Calculated properties

DFT (r2SCAN) predicts that Sc_{Ir} in trigonal IrGe4 (space group #152) (11.1% Sc doping) has a density of electronic states g(E) within roughly 0.4 eV on either side of the Fermi level of 0.259 states/eV per atom.
PBEsol+U gives neutral V_{F} (site 1 of 2) in post-perovskite NaNiF3 (supercell of 30 atoms) (remark: not the ground state) a cell spin magnetic moment of 11 Bohr magnetons and a largest on-site spin moment of 1.828 Bohr magnetons.
DFT (PBEsol) predicts that the (11-20) facet of hexagonal ZrCuGa (space group #187) (thickness t = 10.4 Å) has a density of electronic states g(E) within roughly 0.2 eV on either side of the Fermi level of 0.766 states/eV per atom.
DFT (PBEsol) gives monoclinic Ag2HgGeS2Te2 (space group #5) a Hill-averaged shear modulus GH of 14.78 GPa, an E_Hill of 40.02 GPa, a polycrystalline Poisson's ratio ν (Hill average) of 0.354, a polycrystalline P-wave velocity of 3.198 km/s, an isotropic aggregate VS of 1.521 km/s and a Debye temperature from elastic constants of 171.4 K.
DFT-LDA predicts that a (110) film of Ti4RhAg (about 8 Å thick, with Au for the outermost Rh) has an E_vac − EF of 4.35 eV.
DFT-LDA gives hexagonal SrGa5 (space group #191) (remark: doubtful: it includes the strain energy of another functional's geometry) a heat of formation of -0.29 eV per atom.
r²SCAN+rVV10 predicts that neutral S_{i} in monoclinic In2Ga2S3Se3 (space group #8) (pure-element reservoirs, 30-atom supercell) (remark: doubtful: it includes the strain energy of another functional's geometry) has an E_f of 1.31 eV.
DFT (PBEsol) predicts that trigonal Tl2ZrF6 (space group #164) has a calculated direct band gap of 4.983 eV.